{"formula": "Ga3Ta4Hf4Si", "sg": "P2", "xc": "r2SCAN+SOC", "remark": "doubtful: it includes the strain energy of another functional's geometry", "energy of mixing from HfTaGa and HfTaSi in the Ima2 structure [meV/atom]": -4.933}
{"formula": "GaTa2Hf2Si", "sg": "C2", "xc": "r2SCAN+SOC", "remark": "doubtful: it includes the strain energy of another functional's geometry", "energy of mixing from HfTaGa and HfTaSi in the Ima2 structure [meV/atom]": -1.632}